B3N2P (Fmm2); HSE06+D3(BJ); calculated smallest direct gap 1.486 eV
Al1 In1 N2 (P3m1); WC; calculated smallest direct gap 0.624 eV; vs measured: Al0.5In0.5N (alloy, wurtzite, P63mc): optical gap = 2.56 eV (film, sputtered on sapphire, degenerate n-type 10^20-10^21 cm-3, Burstein-Moss shifted)
CuAg3Hg2Si2S8 (P1), at 1.5 GPa; GW (G0W0 from r2SCAN); calculated smallest direct gap 1.385 eV
Sb₂O₃ (antimony trioxide) (P2₁/m); HSE06+D3(BJ); calculated smallest direct gap 3.961 eV; vs measured: Sb2O3 (orthorhombic, Pccn): optical gap = 3.3 eV
6H-Ba₄Ta₂O₉ (P6₃/m), uniaxial [1-100] strain of +2.4%; DFT-HSE06; calculated smallest direct gap 5.579 eV
Cd1 Se1 Te1 Zn1 (Pmm2); DFT-HSE06; calculated smallest direct gap 1.535 eV
C₇H₉NO₂Se (P1), using the C₇H₉NO₂S cell parameters; HISS; calculated smallest direct gap 5.492 eV
He (helium) (Fm-3m); HSE06+D3; calculated smallest direct gap 20.92 eV
C₄H₃Cl₂NS (P2₁/c), P = 1.5 GPa; HSE06+D3(BJ); calculated smallest direct gap 4.064 eV; hole mass (harmonic mean over directions) 2.178 m_e
Al1 As1 Ga1 P1 (P3m1); DFT-HSE06; calculated smallest direct gap 2.001 eV; hole mass (harmonic mean over directions) 0.244 m_e
Sn (tin) (Cmcm), under biaxial strain of +1.5% in the (001) plane; DFT-r2SCAN (remark: doubtful: the gap is so narrow that the bands may be crossed or inverted); calculated smallest direct gap 0.243 eV; vs measured: unstrained Sn (α, Fd-3m): band gap = 0.0 eV (0 K)
hcp argon (P6₃/mmc); r2SCANh; calculated smallest direct gap 10.29 eV; vs measured: Ar (fcc, Fm-3m): band gap = 14.2 eV